Q: What does r²SCAN-L give for orthorhombic Cu5In2 (Cccm)?
A: The calculated band gap is 0.00 eV.

Q: What does MS-B86bl give for tetragonal Y3IrZn2 (P4/mmm)?
A: The formation energy is -0.51 eV/atom.

Q: What does SOGGA11 give for orthorhombic CdSnSeTe (Amm2) (remark: doubtful: it includes the strain energy of another functional's geometry)?
A: The formation energy is -0.31 eV/atom.

Task: estimate the PET-OMat-S (machine-learned potential) result for trigonal CoPt (P-3m1) (remark: without LO-TO splitting).
Answer: highest zone-center phonon frequency 285 cm-1

Task: estimate the DFT-r2SCAN result for rhombohedral ZrMnZn3Hg (R3m) (+2.4% uniaxial strain along [0001]).
Answer: density of states within about 0.2 eV of the Fermi level 0.654 states/eV per atom, spin polarisation near the Fermi level -27.09 % and largest spin moment on one atom 3.856 μB

Task: estimate the rev-vdW-DF2 result for monoclinic ZrW2MoSe3S5 (Pm).
Answer: calculated band gap 0.00 eV

Task: estimate the PET-OMat-S (machine-learned potential) result for monoclinic CdHgZn2Te4 (Pm) (+1.2% biaxial strain in the (001) plane).
Answer: volume 33.5 Å³/atom

Q: What does DFT-HSE06 give for monoclinic Cu3AlGa2Te6 (Cm) (Cm order with 40% unlike pairs)?
A: The density of states within about 0.4 eV of the Fermi level is 0.071 states/eV per atom.

Q: What does r²SCAN+rVV10 give for HfNb2Mo (Immm)?
A: The density of states within about 0.2 eV of the Fermi level is 1.049 states/eV per atom and the mean Fermi velocity is 4.277 10⁵ m/s.

Task: estimate the DFT-r2SCAN result for Fe7Al2 (P-3m1).
Answer: density of states within about 0.2 eV of the Fermi level 0.512 states/eV per atom, spin polarisation near the Fermi level -36.91 % and largest spin moment on one atom 2.603 μB

Task: estimate the DFT-r2SCAN result for Lu2Pd5PtSi (Cm).
Answer: volume 17.1 Å³/atom

Task: estimate the SevenNet-l3i5 (machine-learned potential) result for tetragonal EuCo4P3 (P4/mmm) (-1% biaxial strain in the (001) plane).
Answer: energy relative to the unstrained cell 1.794 meV/atom and mean in-plane stress, positive in tension -2.070 GPa

Q: What does DFT-PBEsol give for rhombohedral BaNbAs2 (R-3m)?
A: The elastic Debye temperature is 292.5 K.

Task: estimate the r²SCAN+rVV10 result for HgBi2O4 (C2/m) (remark: doubtful: it relaxed to a cell whose proportions differ from the given one's by over 8%).
Answer: volume 17.7 Å³/atom

Task: estimate the PET-OMat-S (machine-learned potential) result for trigonal V3NbAl2N2 (P3m1) (+1.5% biaxial strain in the (11-20) plane).
Answer: volume 12.7 Å³/atom

Task: estimate the DFT-HSE06 result for rhombohedral LuCuO2 (R-3m) (remark: doubtful: it includes the strain energy of another functional's geometry).
Answer: formation energy -2.50 eV/atom

Q: What does DFT-PBEsol give for tetragonal Ba2ZrSnO6 (P4/mmm)?
A: The static dielectric constant is 34.2.

Measurements on ZrGeO4 (I41/a) find a bulk modulus of 238 GPa.
Q: What does SevenNet-0 (machine-learned potential) give for ZrGeO4 (Cmmm)?
A: The bulk modulus is 196 GPa.

Task: estimate the DFT-HSE06 result for trigonal CdPtF6 (P-31c) (on the lattice of ZnPtF6).
Answer: mean electron effective mass 1.69 m_e

Q: What does rev-vdW-DF2 give for tetragonal TeI4 (I41/amd)?
A: The mean electron effective mass is 1.05 m_e.

Q: What does DFT-PBEsol give for cubic Cs2UBr6 (Fm-3m)?
A: The largest spin moment on one atom is 1.928 μB.

Q: What does DFT-r2SCAN give for Ba2C3 (Pnnm)?
A: The formation energy is -0.22 eV/atom.

Q: What does WC give for orthorhombic Ta5Rh (Cmmm) (+3% uniaxial strain along [100]) (remark: doubtful: the average over energy may be far from the value at the Fermi level itself, and can even change the other way)?
A: The density of states within about 0.2 eV of the Fermi level is 0.715 states/eV per atom.

Task: estimate the DFT-HSE06 result for monoclinic KGaSiS4 (C2).
Answer: energy relative to the I-4 order with 100% unlike pairs 29.02 meV/atom